First-principles data

| formula | method | remark | log10 of the forward rate constant in s⁻¹ (200 °C) | log10 of the forward rate constant in s⁻¹ (300 °C) | log10 of the forward rate constant in s⁻¹ (400 °C) | log10 of the backward rate constant in s⁻¹ (300 °C, per site at unit coverages) | log10 of the reaction probability per collision from the gas (300 °C) |
|---|---|---|---|---|---|---|---|
| reaction Mo(CH2CHCH2)Cp(CO)2* → MoCp(CO)2* + CH2CHCH2* on Mo(110) | harmonic transition-state theory on rev-vdW-DF2 | this method missed its lab check on barriers; it probably has a faster way to split; only an estimate, as no saddle converged | 11.3 | 11.6 | 11.8 | -0.8 | 0.0 |